Simulation summary

According to r²SCAN+rVV10, the reaction ethanedithiol → C2H5S2* + H* (by S-H scission, opening one of the surface's Si-O bonds; ethanedithiol = 1,2-ethanedithiol) on amorphous SiO2 surface bearing 4.1 OH groups per nm² (1.45 nm² supercell) (remark: one patch of a glass that a learned potential made; the slab has a lower form) has a d_TS(H–O) of the bond formed in the reaction of 1.24 angstrom, a d_TS(S–Si) of the bond formed in the reaction of 2.38 angstrom, a S–H separation at the saddle point for the bond that breaks of 1.60 angstrom, an O–Si separation at the saddle point for the bond that breaks of 1.83 angstrom and a lower bound for the imaginary normal-mode frequency of the first-order saddle point of 941 1/cm.

At the r²SCAN+rVV10 level, the reaction CHO2* + H* → HCOOH at a full inhibitor layer of HCOOH (bound by HCOOH + OH* → CHO2* + H2O; 4.5 per nm²) on amorphous Al2O3 surface bearing 7.2 OH groups per nm² (1.11 nm² supercell) (remark: one patch of a glass that a learned potential made; other bonds change too; the slab has a lower form) shows a d_TS(H–O) of the bond formed in the reaction of 1.05 angstrom, an O–H separation at the saddle point for the bond that breaks of 1.47 angstrom, an O–Al separation at the saddle point for the bond that breaks of 3.50 angstrom, a lower bound for the imaginary normal-mode frequency of the first-order saddle point of 220 1/cm and an E_a(with ZPE) − E_a(without ZPE) of -0.09 eV.

At the r²SCAN+rVV10 level, the reaction OH* + H2 → H* + H2O on disordered RuO2 layer on Ru(0001), with 3.8 OH per nm² (a model of ruthenium's native oxide) (1.57 nm² cell) (remark: one patch of a glass that a learned potential made) shows a d_TS(H–O) of the bond formed in the reaction of 1.56 angstrom, a d_TS(Ru–H) of the bond formed in the reaction of 1.87 angstrom, a transition-state distance of the cleaved H-H bond of 0.86 angstrom, a Ru–O separation at the saddle point for the bond that breaks of 1.99 angstrom, a lower bound for the imaginary normal-mode frequency of the first-order saddle point of 588 1/cm and a ZPE correction to the transition-state energy, relative to the separated reactants of 0.14 eV.

According to r²SCAN+rVV10, the reaction H2O → OH* + H* (dissociative adsorption) on clean a-InGaZnO4 slab (1.16 nm² supercell) (remark: one patch of a glass that a learned potential made) has a TS bond length of the new H-O bond of 1.16 angstrom, a TS bond length of the new O-Zn bond of 1.94 angstrom, a saddle-point distance R(H···O) of the bond broken in the reaction of 1.29 angstrom and a lower limit for the imaginary reaction-coordinate frequency of the activated complex of 325 1/cm.

According to r²SCAN+rVV10, the reaction O-H* + butanal → O-(butanal·H)* on β-Si3N4(0001) surface terminated with 6.0 OH nm⁻² and 6.0 NH nm⁻² (1.50 nm² supercell) (remark: an unconfirmed saddle; the slab has a lower form) has a d_TS(H–O) of the bond formed in the reaction of 2.07 angstrom, a d_TS(C–O) of the bond formed in the reaction of 1.55 angstrom, an O–H separation at the saddle point for the bond that breaks of 1.86 angstrom and a lower bound for the imaginary normal-mode frequency of the first-order saddle point of 61 1/cm.

According to r²SCAN+rVV10, the reaction C6H11O* + H* → C6H12O at a full inhibitor layer of 3-hexyne (bound by hexyne + H* → C6H11*; 2.7 per nm²) on amorphous TiO2 surface bearing 4.1 OH groups per nm² (1.46 nm² supercell) (remark: one patch of a glass that a learned potential made) has a d_TS(H–O) of the bond formed in the reaction of 1.16 angstrom, an O–H separation at the saddle point for the bond that breaks of 1.29 angstrom, an O–Ti separation at the saddle point for the bond that breaks of 2.04 angstrom, a lower bound for the imaginary normal-mode frequency of the first-order saddle point of 699 1/cm and an E_a(with ZPE) − E_a(without ZPE) of -0.12 eV.

At the r²SCAN+rVV10 level, the reaction aniline → NHPh* + H* (by N-H scission) on amorphous Ta2O5 with 4.7 OH per nm² (1.27 nm² cell) (remark: one patch of a glass that a learned potential made; the slab has a lower form) shows a d_TS(H–O) of the bond formed in the reaction of 1.12 angstrom, a d_TS(N–Ta) of the bond formed in the reaction of 2.20 angstrom, a N–H separation at the saddle point for the bond that breaks of 1.42 angstrom and a lower bound for the imaginary normal-mode frequency of the first-order saddle point of 899 1/cm.

At the r²SCAN+rVV10 level, the reaction aniline → NHPh* + H* (by N-H scission, with the H going to the surface's O) on Mo(110) with a (2×1) overlayer of 0.5 ML O in threefold hollow sites (1.12 nm² supercell) shows a d_TS(H–O) of the bond formed in the reaction of 1.11 angstrom, a N–H separation at the saddle point for the bond that breaks of 1.41 angstrom and a lower bound for the imaginary normal-mode frequency of the first-order saddle point of 519 1/cm.

According to r²SCAN+rVV10, the reaction RuCp2 → C10H9Ru* + H* (by C-H scission; RuCp2 = bis(cyclopentadienyl)ruthenium) on Cu2O(100) with a bridging OH density of 5.6 nm⁻², as a model of the native oxide on Cu (1.43 nm² supercell) has a d_TS(H–O) of the bond formed in the reaction of 1.30 angstrom, a d_TS(C–Cu) of the bond formed in the reaction of 2.01 angstrom, a C–H separation at the saddle point for the bond that breaks of 1.34 angstrom and a lower bound for the imaginary normal-mode frequency of the first-order saddle point of 1156 1/cm.

At the r²SCAN+rVV10 level, the reaction C6H11O* + H* → C6H12O at a full inhibitor layer of 3-hexyne (bound by hexyne + H* → C6H11*; 2.7 per nm²) on amorphous MoO3 with 4.1 OH/nm² (model of the native oxide on Mo) (1.46 nm² supercell) (remark: one patch of a glass that a learned potential made; the reference surface relaxed to a lower form) shows a d_TS(H–O) of the bond formed in the reaction of 1.18 angstrom, an O–H separation at the saddle point for the bond that breaks of 1.28 angstrom, an O–Mo separation at the saddle point for the bond that breaks of 2.04 angstrom, a lower bound for the imaginary normal-mode frequency of the first-order saddle point of 1306 1/cm and an E_a(with ZPE) − E_a(without ZPE) of -0.12 eV.

At the r²SCAN+rVV10 level, the reaction OH* + aniline → NHPh* + H2O on fully OH-covered 4H-SiC(0001) with one OH on each top Si site (0.98 nm² supercell) (remark: an unconfirmed saddle; on the hexagonally stacked one of this polytype's two terraces) shows a d_TS(H–O) of the bond formed in the reaction of 1.07 angstrom, a d_TS(Si–N) of the bond formed in the reaction of 1.83 angstrom, a N–H separation at the saddle point for the bond that breaks of 1.39 angstrom, a Si–O separation at the saddle point for the bond that breaks of 2.80 angstrom and a lower bound for the imaginary normal-mode frequency of the first-order saddle point of 101 1/cm.

At the r²SCAN+rVV10 level, the reaction BuPO3H2 → O2P(OH)Bu* + H* (by O-H scission; BuPO3H2 = butylphosphonic acid) on a-WO3 surface (4.1 OH nm⁻²) representing the native oxide of tungsten (1.46 nm² supercell) (remark: one patch of a glass that a learned potential made) shows a d_TS(H–O) of the bond formed in the reaction of 1.08 angstrom, a d_TS(O–W) of the bond formed in the reaction of 2.02 angstrom, an O–H separation at the saddle point for the bond that breaks of 1.38 angstrom and a lower bound for the imaginary normal-mode frequency of the first-order saddle point of 80 1/cm.